First-principles data

At the harmonic transition-state theory on optB88-vdW//rev-vdW-DF2 level, RhCl(PF₃)₂* + B* → Rh(PF₃)₂* + BCl* on Rh(211) predosed to 11.2 B per nm² (1.78 nm² surface supercell) (remark: the same calculation in rev-vdW-DF2 missed its lab check on clean surfaces' barriers; the surface itself rearranges; a bond is so stretched that an adsorbate may be little more than its pieces; it may split as it lands; may be too fast, as any rise to the separated fragments isn't counted) shows a lg(k_f/s⁻¹) at 200 °C, site-normalised, unit coverages of 6.3, a lg(k_f/s⁻¹) at 300 °C, site-normalised, unit coverages of 7.5 and a lg(k_f/s⁻¹) at 400 °C, site-normalised, unit coverages of 8.3.